Simulation summary

We ran TASK on r²SCAN geometries on heavily doped GaAs (F-43m) with 3.12% substitution of Ga by Zr ([Zr] = 6.9×10²⁰ cm⁻³) (neutral dopants in a periodic supercell, undoped r2SCAN lattice parameters, without SOC) (remark: not checked against measurements) and found that its centroid of the minority-spin Zr d resonance in the conduction band, measured from the valence band maximum is 2.49 eV, its lower band edge of the minority-spin Zr d states inside the conduction band, above EV is 2.28 eV, its E_top of the minority-spin Zr d conduction-band level − E_VBM is 2.86 eV, its fractional occupation of the conduction-band Zr d level in the minority spin channel is 0.0 % and its share on Zr of the minority-spin Zr d level in the conduction band is 44 %.